DFT results

formula, space group, method, result
BaCu2, Fd-3m, OFR2, formation energy 0.16 eV atom⁻¹
tetragonal Pd2LaSr, No. 123, r2SCAN+SOC, electronic density of states near the Fermi level (within about 0.2 eV) 0.487 states/eV per atom